First-principles data

Within r²SCAN, Rh$_3$MnGe$_2$ (P6$_3$/mmc, #194) is found to have a nearest neighbours (Rh–Ge) of 2.45 Å and a nearest neighbours (Mn–Rh) of 2.80 Å. Within r²SCAN, ScCuSn (F-43m) is found to have a nearest neighbours (Cu–Sn) of 2.68 Å and a nearest neighbours (Sc–Cu) of 2.68 Å. VZnRbCl$_6$ (C2, #5) was studied in r2SCAN+U+rVV10, where its nearest neighbours (V–Cl) equals 2.37 Å, its nearest neighbours (Zn–Cl) equals 2.43 Å and its nearest neighbours (Rb–Cl) equals 3.23 Å. Sn$_3$Rh$_6$CaSi (P$\bar{6}$m2, #187) was studied in r²SCAN, where its nearest neighbours (Rh–Si) equals 2.43 Å, its nearest neighbours (Rh–Sn) equals 2.62 Å and its nearest neighbours (Ca–Sn) equals 3.18 Å. Within r²SCAN, Pt$_9$Sc$_5$Si$_7$ (P$\bar{6}$, #174) is found to have a nearest neighbours (Pt–Si) of 2.34 Å and a nearest neighbours (Sc–Si) of 2.78 Å. PbSrRb$_2$Br$_6$ (P2$_1$/c, #14) was studied in r2SCAN+rVV10, where its nearest neighbours (Pb–Br) equals 3.00 Å, its nearest neighbours (Sr–Br) equals 3.00 Å and its nearest neighbours (Rb–Br) equals 3.39 Å. PtAu14Sn (Amm2) was studied in r²SCAN, where its nearest neighbours (Au–Au) equals 2.85 Å and its nearest neighbours (Pt–Sn) equals 2.87 Å. Within r²SCAN, α-Bi$_2$B$_8$O$_{15}$ is found to have a nearest neighbours (B–O) of 1.34 Å and a nearest neighbours (Bi–O) of 2.13 Å. RhCo$_2$NiO$_6$ (R3, #146) was studied in r2SCAN+U, where its nearest neighbours (Co–O) equals 1.91 Å, its nearest neighbours (Rh–O) equals 1.97 Å and its nearest neighbours (Ni–O) equals 1.98 Å. Within r²SCAN, ordered Mg$_{0.75}$Cd$_{0.25}$ (P6$_3$/mmc, #194) is found to have a nearest neighbours (Mg–Cd) of 3.07 Å. Within r2SCAN+rVV10, C$_{14}$H$_{11}$BrClNO (P$\bar{1}$, #2) is found to have a nearest neighbours (C–Br) of 1.89 Å. GaZn$_7$Cu$_5$ (Imm2, #44) was studied in r²SCAN, where its nearest neighbours (Cu–Zn) equals 2.40 Å, its nearest neighbours (Cu–Ga) equals 2.47 Å and its nearest neighbours (Zn–Zn) equals 2.62 Å. Ti$_2$CdBa$_3$O$_8$ (P$\bar{3}$m1, #164) was studied in r²SCAN, where its nearest neighbours (Ti–O) equals 1.78 Å, its nearest neighbours (Cd–O) equals 2.28 Å and its nearest neighbours (Ba–O) equals 2.44 Å. Within r2SCAN+rVV10, BaAs (C2/m, #12) is found to have a nearest neighbours (As–As) of 2.49 Å and a nearest neighbours (Ba–As) of 3.26 Å. Within r²SCAN, LiBa2OsN4 (P21/m) is found to have a nearest neighbours (Os–N) of 1.79 Å, a nearest neighbours (Li–N) of 1.93 Å and a nearest neighbours (Ba–N) of 2.77 Å. Within r²SCAN, ordered Mg$_{0.7}$Zn$_{0.3}$ (P6$_3$mc, #186) is found to have a nearest neighbours (Mg–Zn) of 2.74 Å.